* La₄Rh₃Pd (space group #25): r2SCAN average imaginary part of the interband relative permittivity (800–2500 nm) 30
* La₃SiN (space group #62): r2SCAN+rVV10 average imaginary part of the interband relative permittivity (800–2500 nm) 22
* TaNb₅Sb₂ (space group #115): r2SCAN average imaginary part of the interband relative permittivity (800–2500 nm) 48
* ZrVIr (space group #38): r2SCAN average imaginary part of the interband relative permittivity (800–2500 nm) 58
* Ti₂AuSn (space group #139): r2SCAN average imaginary part of the interband relative permittivity (800–2500 nm) 22
* ScCoB4 (space group Pbam): r2SCAN average imaginary part of the interband relative permittivity (800–2500 nm) 27
* TaBSe (space group #166): r2SCAN+rVV10 average imaginary part of the interband relative permittivity (800–2500 nm) 15
* Ti₂ZnGe₃ (space group #38): r2SCAN average imaginary part of the interband relative permittivity (800–2500 nm) 29